Within WC, Hf6ZrMoN4 [Imm2] (remark: doubtful: it includes the strain energy of another functional's geometry) is found to have an energy of mixing from Hf3ZrN2 and Hf3MoN2 in the Amm2 structure of 5.524 meV/atom.

A neutral O monovacancy (VO) (site 4 of 6) in Ga4SnSiO10 [Amm2] (48-atom cell, from the pure elements) was studied in PBE+D3 (remark: doubtful: it includes the strain energy of another functional's geometry), where its formation energy equals 4.45 eV.

Within r2SCAN+rVV10, a neutral Hf vacancy in HfTiO4 [I-4m2] (30-atom cell) is found to have a net spin moment of the cell of 4 μB and a largest spin moment on one atom of 1.149 μB.

Within PET-MAD-S 1.6 (machine-learned potential), a chalcopyrite silver aluminium selenide(110) slab (6.4 Å film) is found to have a surface energy of 0.43 J/m².